- gaseous Si(OMe)3(StBu), name: (tert-butanethiolato)trimethoxysilane: binary-encounter-Bethe (BEB) theory on Hartree-Fock orbitals with an ωB97M-V threshold (remark: not checked against measurements) peak total electron-impact ionization cross section 28.7 Å², electron energy at the peak of the ionization cross section 78 eV
- gaseous BiBr3, name: bismuth tribromide: binary-encounter-Bethe (BEB) theory on Hartree-Fock orbitals with an ωB97M-V threshold (remark: not checked against measurements) peak total electron-impact ionization cross section 16.1 Å², electron energy at the peak of the ionization cross section 60 eV
- gaseous RuMeF, name: fluoro(methyl)ruthenium: binary-encounter-Bethe (BEB) theory on Hartree-Fock orbitals with an ωB97M-V threshold (remark: not checked against measurements; Hartree-Fock's electronic state may differ from DFT's) peak total electron-impact ionization cross section 8.48 Å², electron energy at the peak of the ionization cross section 87 eV
- gaseous FeCpCl(CO)2, name: dicarbonylchloro(cyclopentadienyl)iron: binary-encounter-Bethe (BEB) theory on Hartree-Fock orbitals with an ωB97M-V threshold (remark: not checked against measurements; Hartree-Fock's electronic state may differ from DFT's) peak total electron-impact ionization cross section 21.6 Å², electron energy at the peak of the ionization cross section 84 eV
- gaseous In(CF3), name: (trifluoromethyl)indium: binary-encounter-Bethe (BEB) theory on Hartree-Fock orbitals with an ωB97M-V threshold (remark: not checked against measurements) peak total electron-impact ionization cross section 8.32 Å², electron energy at the peak of the ionization cross section 104 eV
- gaseous CF3SH, name: trifluoromethanethiol: binary-encounter-Bethe (BEB) theory on Hartree-Fock orbitals with an ωB97M-V threshold peak total electron-impact ionization cross section 7.42 Å²
- gaseous InMe(OAc), name: (acetato)(methyl)indium: binary-encounter-Bethe (BEB) theory on Hartree-Fock orbitals with an ωB97M-V threshold (remark: not checked against measurements) peak total electron-impact ionization cross section 13.6 Å², electron energy at the peak of the ionization cross section 84 eV
- gaseous W(tBu)F5, name: (tert-butyl)pentafluorotungsten: binary-encounter-Bethe (BEB) theory on Hartree-Fock orbitals with an ωB97M-V threshold (remark: not checked against measurements; Hartree-Fock's electronic state may differ from DFT's) peak total electron-impact ionization cross section 17.3 Å², electron energy at the peak of the ionization cross section 99 eV
- gaseous Mo(PhEt), name: (ethylbenzene)molybdenum: binary-encounter-Bethe (BEB) theory on Hartree-Fock orbitals with an ωB97M-V threshold (remark: not checked against measurements; Hartree-Fock's electronic state may differ from DFT's) peak total electron-impact ionization cross section 27.9 Å², electron energy at the peak of the ionization cross section 66 eV
- gaseous OsH3, name: osmium trihydride: binary-encounter-Bethe (BEB) theory on Hartree-Fock orbitals with an ωB97M-V threshold (remark: not checked against measurements; Hartree-Fock's electronic state may differ from DFT's) peak total electron-impact ionization cross section 7.82 Å², electron energy at the peak of the ionization cross section 66 eV
- gaseous Rh(OAc)2, name: bis(acetato)rhodium: binary-encounter-Bethe (BEB) theory on Hartree-Fock orbitals with an ωB97M-V threshold (remark: not checked against measurements; Hartree-Fock's electronic state may differ from DFT's) peak total electron-impact ionization cross section 17.9 Å², electron energy at the peak of the ionization cross section 92 eV
- gaseous WF2(OH), name: difluoro(hydroxo)tungsten: binary-encounter-Bethe (BEB) theory on Hartree-Fock orbitals with an ωB97M-V threshold (remark: not checked against measurements; Hartree-Fock's electronic state may differ from DFT's; a ground state's spin is unsure) peak total electron-impact ionization cross section 8.23 Å², electron energy at the peak of the ionization cross section 98 eV
- gaseous AlCl3(SMe2), name: trichloro(dimethyl sulfide)aluminium: binary-encounter-Bethe (BEB) theory on Hartree-Fock orbitals with an ωB97M-V threshold (remark: not checked against measurements) peak total electron-impact ionization cross section 20.3 Å², electron energy at the peak of the ionization cross section 70 eV
- gaseous GaBr3(CO), name: tribromo(carbonyl)gallium: binary-encounter-Bethe (BEB) theory on Hartree-Fock orbitals with an ωB97M-V threshold (remark: not checked against measurements) peak total electron-impact ionization cross section 16.2 Å², electron energy at the peak of the ionization cross section 69 eV
- gaseous WF5(NHMe), name: pentafluoro(methylamido)tungsten: binary-encounter-Bethe (BEB) theory on Hartree-Fock orbitals with an ωB97M-V threshold (remark: not checked against measurements; Hartree-Fock's electronic state may differ from DFT's) peak total electron-impact ionization cross section 12.2 Å², electron energy at the peak of the ionization cross section 111 eV
- gaseous S3, name: trisulfur: binary-encounter-Bethe (BEB) theory on Hartree-Fock orbitals with an ωB97M-V threshold peak total electron-impact ionization cross section 10.4 Å²